Computed values

Cd2IBr [P3m1] by HSE06 with spin-orbit coupling -> valley splitting of the valence edge in HSE06 46 meV, excess of the least direct gap over the band gap with spin-orbit coupling in HSE06 0.02 eV
TlGe3TeI5 [P21/m] by HSE06 with spin-orbit coupling -> valley splitting of the valence edge in HSE06 0.000 meV
Rb1 Sb1 Te1 Zn2 [I4mm] by HSE06 with spin-orbit coupling -> valley splitting of the valence edge in HSE06 0.000 meV
Sb2 Se1 Te2 [R3m] by HSE06 with spin-orbit coupling -> valley splitting of the valence edge in HSE06 0.000 meV, excess of the least direct gap over the band gap with spin-orbit coupling in HSE06 0.14 eV
Cd1 O6 Pb2 Te1 [R-3] by HSE06 with spin-orbit coupling -> valley splitting of the valence edge in HSE06 0.000 meV
Bi6 Pb1 Te10 [R-3m] by HSE06 with spin-orbit coupling -> valley splitting of the valence edge in HSE06 0.000 meV
Al1 Ga1 Pt2 Ta2 [P-4m2] by HSE06 with spin-orbit coupling -> valley splitting of the valence edge in HSE06 394 meV, excess of the least direct gap over the band gap with spin-orbit coupling in HSE06 0.03 eV
Bi4 Ge1 S1 Te6 [P-3m1] by HSE06 with spin-orbit coupling -> valley splitting of the valence edge in HSE06 0.000 meV
As1 Rb1 Te1 Zn2 [P4/mmm] by HSE06 with spin-orbit coupling -> valley splitting of the valence edge in HSE06 0.000 meV
As2 Cd1 Te5 Tl2 [R3m] by HSE06 with spin-orbit coupling -> valley splitting of the valence edge in HSE06 102 meV, excess of the least direct gap over the band gap with spin-orbit coupling in HSE06 0.18 eV
Li2Te [P-43m] by HSE06 with spin-orbit coupling -> valley splitting of the valence edge in HSE06 0.000 meV